{"formula": "Cd1 O2 Zn1", "sg": "Cm, no. 8", "xc": "PBE", "remark": "doubtful: it includes the strain energy of another functional's geometry", "heat of formation [eV atom⁻¹]": -1.2}
{"formula": "PdIr3Ge2Si2", "sg": "Pm", "xc": "PBEsol", "heat of formation [eV atom⁻¹]": -0.6}
{"formula": "C1 Ge3 O8", "sg": "C2, no. 5", "xc": "RPBE", "remark": "doubtful: it includes the strain energy of another functional's geometry", "heat of formation [eV atom⁻¹]": -1.1}
{"formula": "KNa4CrO4", "sg": "Pmn21", "xc": "PBE+U", "heat of formation [eV atom⁻¹]": -1.7}
{"formula": "Mo2 Ni1 Pt4 Si5", "sg": "Pm, no. 6", "xc": "PET-OMat-S (machine-learned potential)", "heat of formation [eV atom⁻¹]": -0.5}
{"formula": "C1 Hf1 Mo1 N1", "sg": "P3m1, no. 156", "xc": "PBE+SOC", "remark": "doubtful: it includes the strain energy of another functional's geometry", "heat of formation [eV atom⁻¹]": -0.7}
{"formula": "CsCl-type NiMn", "xc": "PBEsol", "heat of formation [eV atom⁻¹]": 0.0}
{"formula": "Hf2 N4 Ti1 Zr1", "sg": "Cm, no. 8", "xc": "PBE", "remark": "doubtful: it includes the strain energy of another functional's geometry", "heat of formation [eV atom⁻¹]": -1.8}